DFT results

Crystal	Space group	Functional	Result
LaMgZn2Al	I-4m2	r2SCAN meta-GGA	elastic modulus c11 130 GPa; elastic modulus c12 24.8 GPa; elastic modulus c13 45.3 GPa; elastic modulus c33 107 GPa; elastic modulus c44 53.1 GPa; elastic modulus c66 43.7 GPa
Ga2PtIr	No. 123	r2SCAN meta-GGA	elastic modulus c11 377 GPa; elastic modulus c12 107 GPa; elastic modulus c13 171 GPa; elastic modulus c33 281 GPa; elastic modulus c44 21.8 GPa; elastic modulus c66 47.8 GPa
rock-salt magnesium selenide	No. 225	r2SCAN meta-GGA	elastic modulus c11 125 GPa; elastic modulus c12 37.0 GPa; elastic modulus c44 48.4 GPa
BaPdF5	P-1	r2SCAN meta-GGA	elastic modulus c45 -1.1 GPa; elastic modulus c46 -5.5 GPa; elastic modulus c56 7.5 GPa
AlFeNb	No. 74	r2SCAN meta-GGA	elastic modulus c44 119 GPa; elastic modulus c55 98.6 GPa; elastic modulus c66 96.9 GPa
YLa2C6	No. 12	r2SCAN meta-GGA	elastic modulus c46 22.8 GPa
CaMgGa	Pmmn	r2SCAN meta-GGA	elastic modulus c44 37.8 GPa; elastic modulus c55 32.7 GPa; elastic modulus c66 45.0 GPa
SrMgMn(PO4)2	P-1	r2SCAN+U	elastic modulus c24 -1.3 GPa; elastic modulus c25 4.9 GPa; elastic modulus c26 5.4 GPa; elastic modulus c34 4.0 GPa; elastic modulus c35 16.7 GPa; elastic modulus c36 2.7 GPa
ScNiBi2O6	No. 7	r2SCAN+U	elastic modulus c46 -2.3 GPa
Sc2RhZn3	R-3m	r2SCAN meta-GGA	elastic modulus c11 173 GPa; elastic modulus c12 87.8 GPa; elastic modulus c13 81.0 GPa; elastic modulus c33 199 GPa; elastic modulus c44 68.1 GPa; elastic modulus c14 11.6 GPa
K3CaHAs2O8	C2/m	r2SCAN meta-GGA	elastic modulus c11 107 GPa; elastic modulus c12 29.3 GPa; elastic modulus c13 36.1 GPa; elastic modulus c22 105 GPa; elastic modulus c23 20.6 GPa; elastic modulus c33 94.8 GPa
MnCo3Mg2S8	No. 166	r2SCAN meta-GGA	elastic modulus c11 161 GPa; elastic modulus c12 63.7 GPa; elastic modulus c13 58.6 GPa; elastic modulus c33 155 GPa; elastic modulus c44 22.7 GPa; elastic modulus c14 13.0 GPa
Y4RuGa12	Im-3m	r2SCAN meta-GGA	elastic modulus c11 159 GPa; elastic modulus c12 54.1 GPa; elastic modulus c44 48.2 GPa
AlNaP2S6	No. 43	r2SCAN meta-GGA	elastic modulus c11 21.4 GPa; elastic modulus c12 14.6 GPa; elastic modulus c13 12.4 GPa; elastic modulus c22 37.2 GPa; elastic modulus c23 18.6 GPa; elastic modulus c33 82.7 GPa
C9H16ClCuNO8	P-1	r2SCAN+rVV10	elastic modulus c11 66.8 GPa; elastic modulus c12 21.8 GPa; elastic modulus c13 13.7 GPa; elastic modulus c22 30.8 GPa; elastic modulus c23 16.4 GPa; elastic modulus c33 31.9 GPa
Ta2AuS6	No. 12	r2SCAN+rVV10	elastic modulus c44 28.0 GPa; elastic modulus c55 16.7 GPa; elastic modulus c66 9.7 GPa; elastic modulus c15 5.1 GPa; elastic modulus c25 2.8 GPa; elastic modulus c35 19.6 GPa